{"formula": "CaInSnH", "sg": "P3m1", "xc": "r2SCAN", "electron effective mass m* [m_e]": 0.20}
{"formula": "Sr₃Sc₂O₅Te", "sg": "P4/mmm", "xc": "HSE06", "volume [Å³/atom]": 17.4}